First-principles data

gas-phase reaction SnH3(NiPr2) → SnH3(NHiPr) + propene / PBE0-D3(BJ) (remark: not checked against measurements) / ΔH_298K for the reaction: 70.9 kJ/mol / reaction entropy ΔSr (298 K, 1 bar): 192 J/(mol K)
gas-phase reaction cyclo[CH2CH2CH2CH2CH2CH2CH2CH2] → cyclo[CH2CH2CH2CH2CH2CH2CH2CH] + H / r2SCAN-D4//PBE0-D3(BJ) / ΔH_298K of reaction: 366.5 kJ/mol
gas-phase reaction Ni(CH2CHCH2)2 → Ni + CH2CHCH2CH2CHCH2 / CCSD(T)//PBE0-D3(BJ) (remark: not checked against measurements; a large T1 diagnostic; a ground state's spin is unsure) / ΔH_298K of reaction: 333.1 kJ/mol
gas-phase reaction Te(iPr)2 + HF → Te(iPr)F + C3H8 / ωB97M(2)//PBE0-D3(BJ) (remark: not checked against measurements) / ΔH_298K for the reaction: 10.8 kJ/mol
the gas-phase abstraction MoOCl3 + H → MoOCl2 + HCl / PBE0-D3(BJ)//ωB97X-D3(BJ) (remark: the same calculation in ωB97M-V missed its lab check on transition metals' reaction enthalpies) / 298 K reaction enthalpy: -96.5 kJ/mol
gas-phase reaction Al(N(CH3)2)2(iPr-amd) → Al(CH3CH(CH3)NC(CH2)NCH(CH3)CH3)(N(CH3)2) + HN(CH3)2, iPr-amd: N,N'-diisopropylacetamidinate / ωB97M-V//PBE0-D3(BJ) (remark: not checked against measurements) / ΔH_298K of reaction: 229.3 kJ/mol
gas-phase reaction SiBrCl3 → SiCl3 + Br / PBE0-D3(BJ) / ΔH_298K of reaction: 371.3 kJ/mol / reaction entropy ΔS at T = 298 K and p = 1 bar: 140 J/(mol K)
gas-phase reaction BCl2(NHiPr) → BHCl2 + HN=CMe2 / r2SCAN-D4//PBE0-D3(BJ) (remark: not checked against measurements) / ΔH_298K for the reaction: 213.8 kJ/mol
gas-phase reaction Al(C2H5)2Br → Al(C2H5) + CH3CH2Br / ωB97M(2)//PBE0-D3(BJ) (remark: not checked against measurements) / ΔH_298K of reaction: 314.5 kJ/mol
gas-phase reaction SiMe(OMe)3 + H2O → Si(OH)(OMe)3 + CH4 / PBE0-D3(BJ) / ΔH_298K for the reaction: -104.1 kJ/mol / reaction entropy ΔSr (298 K, 1 bar): -14 J/(mol K)
gas-phase reaction TiBr4 + HCl → TiBr3Cl + HBr / PBE0-D3(BJ)//ωB97X-D3(BJ) (remark: the same calculation in ωB97M-V missed its lab check on transition metals' reaction enthalpies) / 298 K reaction enthalpy: 1.4 kJ/mol
gas-phase conversion of MoO2Br2 to MoO2(SiHCl2)Br via silylation by SiH2Cl2 with release of HBr / r2SCAN-D4//ωB97X-D3(BJ) (remark: not checked against measurements; a species has a lower, rearranged form) / 298 K reaction enthalpy: 129.2 kJ/mol
gas-phase formation of InHF2 and Al(CH3)2F from InF3 and AlH(CH3)2 via ligand exchange / PBE0-D3(BJ)//ωB97X-D3(BJ) (remark: not checked against measurements) / 298 K reaction enthalpy: -179.8 kJ/mol
gas-phase reaction SiMe3(NC4H8) + NH3 → SiMe2(NH2)(NC4H8) + CH4, NC4H8: pyrrolidino / CCSD(T)//PBE0-D3(BJ) / ΔH_298K for the reaction: -65.3 kJ/mol
gas-phase reaction WOF4 + H2 → W(O)HF3 + HF / CCSD(T)//PBE0-D3(BJ) (remark: not checked against measurements) / ΔH_298K for the reaction: 120.2 kJ/mol
gas-phase reaction HN(CH3)2 → CH3NH + CH3 / r2SCAN-D4//PBE0-D3(BJ) / ΔH_298K of reaction: 303.4 kJ/mol
gas-phase reaction Ru(C6H6)(chd) → Ru(C6H6) + chd, chd: 1,3-cyclohexadiene / ωB97M(2)//PBE0-D3(BJ) (remark: not checked against measurements; far from the other functionals) / ΔH_298K of reaction: 397.0 kJ/mol
gas-phase reaction AlH(CH3)2 → AlH(CH3) + CH3 / optB88-vdW//PBE0-D3(BJ) (remark: not checked against measurements) / ΔH_298K of reaction: 326.2 kJ/mol
vapor-phase oxidative addition (OA) step RhCl(PF3) + SiH2Cl2 → Rh(SiH2Cl)Cl2(PF3) / PW6B95-D3(BJ)//ωB97X-D3(BJ) (remark: the same calculation in ωB97M-V missed its lab check on transition metals' reaction enthalpies) / 298 K reaction enthalpy: -101.0 kJ/mol
the gas-phase reaction CH3CH(CH3)CH3 → CH3C(CH3)CH3 + H / PBE0-D3(BJ) (remark: not checked against measurements) / ΔH_298K of reaction: 381.4 kJ/mol / reaction entropy ΔS at T = 298 K and p = 1 bar: 135 J/(mol K)
gas-phase reaction SiMe3(OEt) + H2O → SiMe3(OH) + EtOH / r2SCAN-D4//PBE0-D3(BJ) (remark: not checked against measurements) / ΔH_298K for the reaction: 4.2 kJ/mol
gas-phase formation of SiH(CH3)3 and AlH2(CH3) from Si(CH3)4 and AlH3 via ligand exchange / CCSD(T)//ωB97X-D3(BJ) (remark: not checked against measurements) / 298 K reaction enthalpy: 2.4 kJ/mol
gas-phase reaction SiMe3(vinyl) → SiHMe3 + C2H2 / CCSD(T)//PBE0-D3(BJ) (remark: not checked against measurements) / ΔH_298K for the reaction: 175.0 kJ/mol
gas-phase reaction AlF3 + H2O → AlF2(OH) + HF / PBE0-D3(BJ) (remark: not checked against measurements) / ΔH_298K for the reaction: 36.8 kJ/mol / reaction entropy ΔSr (298 K, 1 bar): 7 J/(mol K)